Simulation summary

As3 Cs2 Mo1 Re2 [Amm2] was studied in PBE, where its heat of formation equals -0.3 eV/atom.

Within PBE, Os1 Rh1 Ta2 [P4/mmm] is found to have a heat of formation of -0.3 eV/atom.

Within r²SCAN, FeRuO4 [I41md] is found to have a heat of formation of -1.3 eV/atom.

Within r²SCAN+D4, Cl13 H3 N2 Si2 [P1] is found to have a heat of formation of -0.8 eV/atom.

Within PBE, potassium molybdate(VI) [C2/m] is found to have a heat of formation of -2.1 eV/atom. Measurements on it find a formation enthalpy of -1498.7 kJ/mol (298 K).

Rb3FeO3 [P63/m] was studied in r²SCAN, where its heat of formation equals -1.4 eV/atom.

Within r²SCAN, Zr4SnB2Te [P-6m2] is found to have a heat of formation of -0.8 eV/atom.

Within r²SCAN, In1 Mg3 Sm2 [R-3m] is found to have a heat of formation of -0.3 eV/atom.

Be2 Mg1 O3 [Cc] was studied in HSE06, where its heat of formation equals -2.7 eV/atom.

Within r²SCAN+U+rVV10, Fe3F8 [C2/m] is found to have a heat of formation of -2.5 eV/atom.

F6 K2 Ni1 Pd1 [P4/mbm] was studied in r²SCAN+U, where its heat of formation equals -2.4 eV/atom.

Al1 Ca1 Si1 [P63/mmc] was studied in r²SCAN, where its heat of formation equals -0.4 eV/atom.

Within r²SCAN, Ca1 Mn1 Sb2 Zn1 [P-3m1] is found to have a heat of formation of -0.6 eV/atom.

Within PBE, Li7 Mg1 Si2 [P21/m] is found to have a heat of formation of -0.2 eV/atom.

Within r²SCAN, Ca2 N6 Na1 [I4/mmm] is found to have a heat of formation of -0.4 eV/atom.

Within r²SCAN, Au1 Mn6 Ru2 [I4/mmm] is found to have a heat of formation of -0.2 eV/atom.

Within r²SCAN+U, Ce1 Lu1 O3 [Pnma] is found to have a heat of formation of -3.9 eV/atom.

Within r²SCAN+U, Mn2FeO3 [Immm] is found to have a heat of formation of -1.8 eV/atom.

Within r²SCAN+U, Li4VF7 [F-43m] is found to have a heat of formation of -3.2 eV/atom.

Within r²SCAN, NaCu3S3 [P3m1] (no spin) is found to have a heat of formation of -0.5 eV/atom.

Within PBE, Ta2MoN [P63/mmc] is found to have a heat of formation of -0.4 eV/atom.

Within r²SCAN, disodium selenate [Fddd] is found to have a heat of formation of -1.5 eV/atom. Measurements on it find a formation enthalpy of -1080 kJ/mol (orthorhombic, 298 K).

Within PBE, Sb4 Se3 Sn2 Te2 [R-3m] is found to have a heat of formation of -0.2 eV/atom.

Within r²SCAN, Cu2 Ga1 Ge1 Y2 [P-6m2] is found to have a heat of formation of -0.6 eV/atom.